rev-vdW-DF2 gives HiPr-amd adsorbed on Ni/Si-terminated NiSi(010) (axes b < a < c) (HiPr-amd: N,N'-diisopropylacetamidine) (remark: this method missed its lab check on binding energies) a harmonic free energy of adsorption at 10 Pa (200 °C) of -0.69 eV, a harmonic free energy of adsorption at 10 Pa (300 °C) of -0.35 eV and a harmonic free energy of adsorption at 10 Pa (400 °C) of -0.02 eV.

PBEsol gives diffusion of the Mn_W-Va_W complex in alpha-W (path: the lowest for long-range travel) (remark: this method missed its lab check) a migration volume (positive if pressure raises the barrier) of -0.3 Å³, a slope of the migration barrier with tensile biaxial strain in the (110) plane (minimum over orientations) of -57 meV/%, a slope of the migration barrier with tensile biaxial strain in the (110) plane (maximum over orientations) of 69 meV/%, a slope of the migration barrier with tensile strain under uniaxial stress along [100] (minimum over orientations) of 1 meV/% and a slope of the migration barrier with tensile strain under uniaxial stress along [100] (maximum over orientations) of 4 meV/%.

ωB97M-V//ωB97X-D3(BJ) predicts that the gas-phase insertion pathway from SiH2I2 + SiHCl to SiH2ClSiHI2 has a Eckart tunneling factor at the highest transition state (100 °C) of 1, a Eckart tunneling factor at the highest transition state (200 °C) of 1, a Eckart tunneling factor at the highest transition state (300 °C) of 1 and a Eckart tunneling factor at the highest transition state (400 °C) of 1.

binary-encounter-Bethe (BEB) theory on G0W0 levels//ωB97X-D3(BJ) predicts that gaseous Ti(C5Me5)(OMe)2 (name: dimethoxo(pentamethylcyclopentadienyl)titanium) (remark: not checked against measurements) has a total electron-impact ionization cross section at 8 eV of 0.163 Å², a total electron-impact ionization cross section at 10 eV of 1.15 Å², a total electron-impact ionization cross section at 12 eV of 2.84 Å², a total electron-impact ionization cross section at 15 eV of 6.69 Å², a total electron-impact ionization cross section at 20 eV of 15.7 Å² and a total electron-impact ionization cross section at 30 eV of 28.6 Å².